Computed values

the reaction CH2CH* → CH2* + CH* on Al-terminated γ-TiAl(110) by optB88-vdW//rev-vdW-DF2 (remark: the same calculation in rev-vdW-DF2 missed its lab check) -> activation barrier relative to the adsorbed reactant 0.85 eV
HCO_ads → CH_ads + O_ads on silicon-terminated tetragonal MoSi2(112) by rev-vdW-DF2 (remark: this method missed its lab check) -> activation barrier relative to the adsorbed reactant 0.86 eV
loss of one H atom from adsorbed CH3CH2CH2 to the Mo(110) surface, leaving CH3CHCH2* and H* by optB88-vdW//rev-vdW-DF2 (remark: the same calculation in rev-vdW-DF2 missed its lab check) -> activation barrier relative to the adsorbed reactant 0.29 eV
elementary step cyclo[C(CHCH2)CHCHCHCH]* → cyclo[C(CHCH)CHCHCHCH]* + H* on the Al/Co-terminated CoAl(110) surface by optB88-vdW//rev-vdW-DF2 (remark: the same calculation in rev-vdW-DF2 missed its lab check) -> activation barrier relative to the adsorbed reactant 0.47 eV
cyclo[CCHCHCHCH](a) → cyclo[CCCHCHCH](a) + H(a) step on a NbSi2(10-12) slab with Si termination by rev-vdW-DF2 (remark: this method missed its lab check; the surface itself rearranges) -> activation barrier relative to the adsorbed reactant 1.01 eV
the reaction Mo(NH2)F3* → Mo(NH2)F2* + F* on Mo/N-terminated β-Mo2N(001) by rev-vdW-DF2 (remark: this method missed its lab check; an earlier saddle may be higher) -> activation barrier relative to the adsorbed reactant 0.87 eV
reaction NiCp2* → Ni(cyclo[CCHCHCHCH])(Cp)* + H* on Si-terminated NiSi2(111) by RPBE//rev-vdW-DF2 -> activation barrier relative to the adsorbed reactant 1.20 eV, TS energy vs. gas-phase reactant 1.08 eV
the reaction CH2CH* → CH2* + CH* on Ru(10-11) by r2SCAN+rVV10//rev-vdW-DF2 (remark: the same calculation in rev-vdW-DF2 missed its lab check) -> activation barrier relative to the adsorbed reactant 0.79 eV
loss of one H atom from adsorbed BH2 to the Co(0001) surface, leaving BH* and H* by rev-vdW-DF2 (remark: this method missed its lab check) -> activation barrier relative to the adsorbed reactant 0.15 eV
the reaction Hf(N(CH3)2)* → Hf* + N(CH3)2* on Si-terminated HfSi(210) (axes b < c < a) by optB88-vdW//rev-vdW-DF2 (remark: the same calculation in rev-vdW-DF2 missed its lab check) -> activation barrier relative to the adsorbed reactant 1.45 eV
dissociation step Al(N(CH3)2)3I(ad) → Al(N(CH3)2)3(ad) + I(ad) on the Al/Sc-terminated Al3Sc(111) slab by RPBE//rev-vdW-DF2 -> activation barrier relative to the adsorbed reactant 0.10 eV
elementary step CpAl(N(CH3)2)2* → CpAl(N(CH3)2)* + N(CH3)2* over IrAl(110) with mixed Al/Ir termination by r2SCAN+rVV10//rev-vdW-DF2 (remark: the same calculation in rev-vdW-DF2 missed its lab check) -> activation barrier relative to the adsorbed reactant 1.17 eV, TS energy vs. gas-phase reactant -3.04 eV
loss of one H atom from adsorbed CH3C(O)NCH to the Cu(111) surface, leaving CH3C(O)NC* and H* by optB88-vdW//rev-vdW-DF2 (remark: the same calculation in rev-vdW-DF2 missed its lab check) -> activation barrier relative to the adsorbed reactant 0.86 eV
the reaction CH3N(CH3)CH2CH2NCH3* → CH3N(CH3)CH2CHNCH3* + H* on Ni/Si-terminated NiSi(111) by optB88-vdW//rev-vdW-DF2 (remark: the same calculation in rev-vdW-DF2 missed its lab check) -> activation barrier relative to the adsorbed reactant 1.30 eV
elementary step CH2C(O)CHC(CH2)O* → CH2CCHC(CH2)O* + O* on the Si-terminated (011) surface of PtSi (axes b < a < c) by optB88-vdW//rev-vdW-DF2 (remark: the same calculation in rev-vdW-DF2 missed its lab check; the barrier may be too low, as DFT didn't follow the whole path) -> activation barrier relative to the adsorbed reactant 1.49 eV
reaction SiHBr2* → SiHBr* + Br* on Si-terminated ZrSi2(021) (axes c < a < b) by r2SCAN+rVV10//rev-vdW-DF2 (remark: the same calculation in rev-vdW-DF2 missed its lab check) -> activation barrier relative to the adsorbed reactant 0.52 eV
elementary step CCHCHCCHC* → CCHCHC* + CHC* on Rh(111) at an O precoverage of 6.0 nm⁻², surface cell area 1.01 nm² by RPBE//rev-vdW-DF2 -> activation barrier relative to the adsorbed reactant 1.99 eV, reverse barrier height, Eb,rev, from products at infinite separation on the surface 0.84 eV, change in apparent activation energy relative to the clean surface, both measured from the gas phase 1.53 eV
reaction Ir(C2H4)(acac)* → Ir(acac)* + C2H4* on Ir(111), acac: acetylacetonate by optB88-vdW//rev-vdW-DF2 (remark: the same calculation in rev-vdW-DF2 missed its lab check; the barrier may be too low, as DFT didn't follow the whole path) -> activation barrier relative to the adsorbed reactant 0.79 eV
reaction Al(CH3)(Cp)* → Al(Cp)* + CH3* on Al-terminated Al3Ta(110) by RPBE//rev-vdW-DF2 -> activation barrier relative to the adsorbed reactant 0.48 eV
the reaction Al(CH3)Cl2* → Al(CH3)Cl* + Cl* on Al-terminated RuAl(100) by RPBE//rev-vdW-DF2 -> activation barrier relative to the adsorbed reactant 0.45 eV, TS energy vs. gas-phase reactant -0.90 eV
SiHBr3* → SiBr3* + H* on the Si-terminated Mo3Si(110) surface by rev-vdW-DF2 (remark: this method missed its lab check; the barrier may be too low, as DFT didn't follow the whole path; it probably has a faster way to split) -> activation barrier relative to the adsorbed reactant 0.34 eV, TS energy vs. gas-phase reactant -0.27 eV
decomposition of adsorbed Al(C2H5)Cl to adsorbed AlCl and adsorbed C2H5 on Al-terminated θ-CuAl2(001) by optB88-vdW//rev-vdW-DF2 (remark: the same calculation in rev-vdW-DF2 missed its lab check) -> activation barrier relative to the adsorbed reactant 0.56 eV
the reaction Al(CH3CH(CH2)CH3)Br2* → AlBr2* + CH3CH(CH2)CH3* on Al-terminated Al3Ti(110) by optB88-vdW//rev-vdW-DF2 (remark: the same calculation in rev-vdW-DF2 missed its lab check) -> activation barrier relative to the adsorbed reactant 0.47 eV, TS energy vs. gas-phase reactant -1.56 eV
the reaction Zn(C2H5)2F* → Zn(C2H5)F* + C2H5* on W(110) by RPBE//rev-vdW-DF2 (remark: an adsorbate has partly split) -> activation barrier relative to the adsorbed reactant 0.01 eV
CH3C* → CH2C* + H* on the Si-terminated TaSi2(10-12) surface by optB88-vdW//rev-vdW-DF2 (remark: the same calculation in rev-vdW-DF2 missed its lab check) -> activation barrier relative to the adsorbed reactant 0.90 eV
dissociation of adsorbed Ta(CH3)2(NH3)Cl2 to adsorbed Ta(CH3)2Cl2 and NH3 on N-terminated ε-TaN(10-11) by rev-vdW-DF2 (remark: this method missed its lab check; a stray imaginary mode, so a lower structure may lie near) -> activation barrier relative to the adsorbed reactant 0.85 eV
F atom transfer from adsorbed SiCl2F2 to the Si-terminated C54-TiSi2(111) surface, leaving SiCl2F* by optB88-vdW//rev-vdW-DF2 (remark: the same calculation in rev-vdW-DF2 missed its lab check; DFT didn't follow the whole path) -> activation barrier relative to the adsorbed reactant 0.69 eV, TS energy vs. gas-phase reactant 0.28 eV
the reaction Ni(CH3N(CH2)CH2CH(CH3)O)* → Ni* + CH3N(CH2)CH2CH(CH3)O* on Ni-terminated δ-Ni2Si(100) (axes b < a < c) by rev-vdW-DF2 (remark: this method missed its lab check; the barrier may be too low, as DFT didn't follow the whole path; DFT didn't follow the whole path) -> activation barrier relative to the adsorbed reactant 0.96 eV
breakdown of N2 already adsorbed on mixed cobalt/silicon-terminated CoSi(100) into 2 adsorbed nitrogen atoms by RPBE//rev-vdW-DF2 -> activation barrier relative to the adsorbed reactant 3.02 eV, TS energy vs. gas-phase reactant 2.42 eV